Computed values

Li4AlTaO6 [Amm2, no. 38], (010) surface plane, 10.3 Å slab by PBE0@PBE → electron affinity 0.8 eV
K2AgTaS4 [Fddd, no. 70], (010) surface plane, 13.5 Å slab by LDA → electron affinity 3.3 eV